formula  case  theory  remark  result
gaseous MoO2(NEt2)  name: (diethylamido)dioxomolybdenum  ωB97X-D3(BJ)  -  Hirshfeld charge on the Mo atom 0.78 e; Hirshfeld charge on each O atom -0.40 e; Hirshfeld charge on the diethylamido ligand 0.02 e; Hirshfeld spin population on the Mo atom 0.96; Hirshfeld spin population on each O atom 0.02; Hirshfeld spin population on the diethylamido ligand 0.00
gaseous MoCl3I  name: trichloroiodomolybdenum  ωB97X-D3(BJ)  -  Hirshfeld charge on the Mo atom 0.54 e; Hirshfeld charge on each Cl atom -0.15 e; Hirshfeld charge on the I atom -0.08 e; Hirshfeld spin population on the Mo atom 1.54; Hirshfeld spin population on each Cl atom 0.11; Hirshfeld spin population on the I atom 0.13
gaseous MoBr2(CO)⁺  quartet, cation of: dibromo(carbonyl)molybdenum  ωB97X-D3(BJ)  -  Hirshfeld charge on the Mo atom 0.73 e; Hirshfeld charge on each Br atom 0.02 e; Hirshfeld charge on the carbonyl ligand 0.22 e; Hirshfeld spin population on the Mo atom 2.44; Hirshfeld spin population on each Br atom 0.19; Hirshfeld spin population on the carbonyl ligand 0.18
gaseous MoMeF⁻  sextet, anion of: fluoro(methyl)molybdenum  ωB97X-D3(BJ)  a ground state's spin is unsure  Hirshfeld charge on the Mo atom 0.01 e; Hirshfeld charge on the methyl ligand -0.51 e; Hirshfeld charge on the F atom -0.50 e; Hirshfeld spin population on the Mo atom 4.72; Hirshfeld spin population on the methyl ligand 0.17; Hirshfeld spin population on the F atom 0.10
gaseous Mo(MeCp)(NO)  name: (methylcyclopentadienyl)(nitrosyl)molybdenum  ωB97X-D3(BJ)  a ground state's spin is unsure  Hirshfeld charge on the Mo atom 0.45 e; Hirshfeld charge on the methylcyclopentadienyl ligand -0.07 e; Hirshfeld charge on the nitrosyl ligand -0.38 e; Hirshfeld spin population on the Mo atom 2.08; Hirshfeld spin population on the methylcyclopentadienyl ligand 0.23; Hirshfeld spin population on the nitrosyl ligand -0.32
gaseous MoO2Cl(OtBu)⁻  doublet, anion of: (tert-butoxo)chlorodioxomolybdenum  ωB97X-D3(BJ)  -  Hirshfeld charge on the Mo atom 0.71 e; Hirshfeld charge on each lone O on the central Mo -0.48 e; Hirshfeld charge on the Cl atom -0.39 e; Hirshfeld charge on the tert-butoxo ligand -0.37 e; Hirshfeld spin population on the Mo atom 0.78; Hirshfeld spin population on each lone O on the central Mo 0.03
gaseous MoI2⁻  sextet, anion of: molybdenum diiodide  ωB97X-D3(BJ)  -  Hirshfeld charge on the Mo atom -0.01 e; Hirshfeld charge on each I atom -0.49 e; Hirshfeld spin population on the Mo atom 4.66; Hirshfeld spin population on each I atom 0.17
gaseous Mo(NtBu)Br2⁺  doublet, cation of: dibromo(tert-butylimido)molybdenum  ωB97X-D3(BJ)  -  Hirshfeld charge on the Mo atom 0.79 e; Hirshfeld charge on the tert-butylimido ligand 0.20 e; Hirshfeld charge on each Br atom 0.01 e; Hirshfeld spin population on the Mo atom 0.97; Hirshfeld spin population on the tert-butylimido ligand -0.07; Hirshfeld spin population on each Br atom 0.05
gaseous Mo(CO)(PMe3)  name: carbonyl(trimethylphosphine)molybdenum  ωB97X-D3(BJ)  -  Hirshfeld charge on the Mo atom 0.20 e; Hirshfeld charge on the carbonyl ligand -0.38 e; Hirshfeld charge on the trimethylphosphine ligand 0.18 e; Hirshfeld spin population on the Mo atom 1.99; Hirshfeld spin population on the carbonyl ligand -0.12; Hirshfeld spin population on the trimethylphosphine ligand 0.13
gaseous MoMe5  name: pentamethylmolybdenum  ωB97X-D3(BJ)  -  Hirshfeld charge on the Mo atom 0.69 e; least positive Hirshfeld charge on one methyl ligand -0.15 e; most positive Hirshfeld charge on one methyl ligand -0.11 e; Hirshfeld spin population on the Mo atom 0.93; lowest Hirshfeld spin population on one methyl ligand 0.00; highest Hirshfeld spin population on one methyl ligand 0.02
gaseous MoO(Me-amd)2  name: bis(N,N'-dimethylacetamidinato)oxomolybdenum  ωB97X-D3(BJ)  -  Hirshfeld charge on the Mo atom 0.62 e; Hirshfeld charge on the O atom -0.39 e; Hirshfeld charge on each N,N'-dimethylacetamidinato ligand -0.12 e
gaseous MoO2Cl2(py)⁻  doublet, anion of: dichlorodioxo(pyridine)molybdenum  ωB97X-D3(BJ)  -  Hirshfeld charge on the Mo atom 0.64 e; Hirshfeld charge on each O atom -0.47 e; least positive Hirshfeld charge on one Cl atom -0.41 e; most positive Hirshfeld charge on one Cl atom -0.38 e; Hirshfeld charge on the pyridine ligand 0.08 e; Hirshfeld spin population on the Mo atom 0.74